Computed values

r2SCAN+rVV10 predicts that IrVTe4 (Cm) has a Te 5p PDOS per atom integrated over occupied states of 4.2 and a centroid of the occupied Te 5p PDOS (EF = 0) of -3.14 eV. r2SCAN+rVV10 gives BaAg2TeSe4 (I222) a Te 5p PDOS per atom integrated over occupied states of 3.3, a Se 4p PDOS per atom integrated over occupied states of 4.8 and a centroid of the occupied Se 4p PDOS (EF = 0) of -3.35 eV. DFT (r2SCAN) predicts that ScPt2Si (Cmcm) has a Sc 3d PDOS per atom integrated over occupied states of 1.9, a centroid of the occupied Sc 3d PDOS (EF = 0) of -2.67 eV, a Pt 5d PDOS per atom integrated over occupied states of 9.0, a centroid of the occupied Pt 5d PDOS (EF = 0) of -4.10 eV, a Si 3p PDOS per atom integrated over occupied states of 3.0 and a centroid of the occupied Si 3p PDOS (EF = 0) of -4.83 eV. DFT (r2SCAN) predicts that YFe4Ge6 (I-42m) has a Ge 4p PDOS per atom integrated over occupied states of 2.7 and a centroid of the occupied Ge 4p PDOS (EF = 0) of -3.62 eV.